First-principles data

LAK predicts that LaZnSn intermetallic [P6₃/mmc, no. 194] (r2SCAN-relaxed structure) has a ballistic conductance per area (across the (0001) plane) of 0.0687 ×10¹⁵ S/m², a ballistic conductance per area (across the (10-10) plane) of 0.102 ×10¹⁵ S/m², a ballistic conductance per area (across the (11-20) plane) of 0.103 ×10¹⁵ S/m² and a ballistic conductance per area (across the (10-11) plane) of 0.102 ×10¹⁵ S/m².

PBE0-D3(BJ)//ωB97X-D3(BJ) gives the reactant-side complex on the gas-phase abstraction pathway from HfI₄ + H to HfI₃ + HI (spin doublet) (remark: not checked against measurements; strong spin-orbit coupling is left out) an enthalpy at 298 K relative to the separated reactants of -37.2 kJ/mol.

one-shot HSE06 on r2SCAN+rVV10 orbitals and geometries predicts that a freestanding (110)-oriented monoclinic ZrO₂ (P21/c) thin film with a thickness of 8 cation layers (1 × (O → NH) per face per cell, cell area 39 Å²) (remark: not checked against measurements) has a surface energy (mean of both faces, relative to the crystal and free NH3 and H2O at 0 K) of 1.85 J/m², an energy relative to the bulk monoclinic (P21/c) phase and free NH3 and H2O at 0 K of 556.3 meV per cation and an energy change from the bare film (per O replaced by NH, taking up NH3 and giving off H2O, negative if favorable) of 1.149 eV.

r2SCAN-D4//ωB97X-D3(BJ) gives the gas-phase ion-pair formation e⁻ + GeCl3(OAc) → GeCl3⁻ + OAc⁺ (rearranged) + e⁻ (remark: not checked against measurements) a thermochemical threshold energy at 0 K of 7.62 eV.